* discandium carbide (space group P3̄m1, No. 164): r²SCAN maximum atomic magnetic moment μ_max 0.10 μ_B, μ_0M_s 0.00 T, absolute spin polarisation at the Fermi level 0.00 %, lowest energy among non-FM spin configurations, referenced to FM -26 meV per magnetic atom
* SrEr₂O₄ (space group Pnma, No. 62): HSE (remark: 4f levels left out) computed minimum direct energy gap 5.35 eV
* CsAuTe (space group Pmma), Au vacancy: r2SCAN+rVV10, against HSE06's band edges EA − EV 0.57 eV, deepest defect level measured from the nearest band edge 0.57 eV
* CaHf₃N₄ (space group Cmmm, No. 65): r²SCAN average volume per atom 12.1 Å³/atom
* fcc elemental tin(100) surface: r²SCAN E_vac − EF 4.19 eV; vs experiment: Sn (I41/amd): work function 4.4 eV ((100) face)
* Sr₂IrZn (space group R3m, No. 160): r2SCAN+rVV10 average volume per atom 31.9 Å³/atom
* lithium beryllium silicate (space group C222₁, No. 20): r2SCAN+rVV10 vertical energy gap from the conduction band edge to the next band up 2.88 eV, closest approach in energy of the top valence band to the next lower band around the VBM 0.54 eV, hole effective mass in the lightest direction 1.85 m_e, mh* along the heaviest direction 4.30 m_e, energy separation between the VBM and the opposite-spin valence band edge 0.00 eV, separation ΔE between the top valence band and the next lower band at the hole band edge 0.71 eV
* ZrCrSi (space group Pnma, No. 62): r²SCAN shear modulus 90 GPa, Young modulus 217 GPa
* Al₅C₃N (space group P6₃/mmc, No. 194): r²SCAN shear modulus 124 GPa, Young modulus 303 GPa
* potassium isocyanate (space group Ima2, No. 46): r²SCAN incompressibility 25 GPa
* Sr3FeRhO6 (space group R-3c), (01-12) surface: r²SCAN (remark: may be polar) E_surf 1.38 J m⁻²
* Co₃NiSi₈ (space group Pm3̄m, No. 221), dilute-limit Ga incorporation: r²SCAN enthalpy of solution of Ga 0.33 eV, enthalpy of dissolution per Ga atom at saturation 0.46 eV, change in crystal volume on incorporating a single gallium impurity 3.3 Å³
* Hg₃(AsO₄)(BO₃) (space group Pna2₁, No. 33): r²SCAN heat of formation -1.12 eV per atom
* AgHgBr₃(130) surface (space group C2/m, No. 12): r2SCAN+D4 (remark: perhaps lowered by a distortion) E_surf 0.15 J m⁻²
* Sr₄GeN₄(110) surface (space group P2₁/c, No. 14): r²SCAN E_surf 0.89 J m⁻²
* Nb6RuZn (space group P4/mmm): r²SCAN net magnetization 0.00 μB per atom
* yttrium aluminium monoclinic (space group P2₁/c, No. 14), substitutional cobalt impurity at the aluminum site: the study of a defect (r2SCAN, against HSE06's band edges) mid-gap defect formation energy in the most favourable chemical-potential limit 0.52 eV
* VFeCoSi (space group F4̄3m, No. 216): the study of a magnetic slab (r2SCAN) computed bandgap Eg of the non-metallic spin channel at the surface 0.00 eV
* ZrTa2C2 (space group P-3m1): r²SCAN heat of formation -0.71 eV per atom
* CaNi3Sb2 (space group C2/m): r²SCAN average volume per atom 17.7 Å³/atom
* Nd₂AlGe₆ (space group C2/m, No. 12): r²SCAN incompressibility 79 GPa
* La₅RuTe₄ (space group C2/m, No. 12), elements: metals: r²SCAN lowest antisite pair formation energy -0.10 eV
* Li₄Sn₃O₈ (space group R3̄m, No. 166): r²SCAN shear modulus 46 GPa, Young modulus 119 GPa
* Ni₂Be (space group I4/mmm, No. 139), carbon interstitial defect: r²SCAN C–host binding energy for a single guest atom -1.13 eV, lattice volume expansion due to a single carbon interstitial 8.4 Å³, change in total magnetization of the cell upon insertion of one C atom 0.31 μ_B